Simulation summary

We ran PBEsol on the band of the scissor of CH2 bonded to C and O (3 modes per cell) at the reacting site after the step O-H* + Si(OEt)4 → O-Si(OEt)3* + EtOH on amorphous InGaZnO4 with 6.9 OH per nm² (1.2 nm² cell) (remark: not checked against measurements; one small patch, and a learned potential made the glass; the product may have lower forms; rough, from few k-points) and found that its total in-plane IR intensity per cell (both components added) is 16 km/mol.